First-principles data

zinc-blende MgSe / DFT-HSE06 / theoretical smallest valence-to-conduction band separation at the same k-point: 3.62 eV / theoretical Eg^SOC: 3.49 eV [experimental value: band gap = 4.05 eV (zinc blende, 300 K)]
zinc-blende AlAs / DFT-HSE06 / theoretical smallest valence-to-conduction band separation at the same k-point: 2.93 eV [experimental value: smallest direct gap = 3.0 eV (300 K)]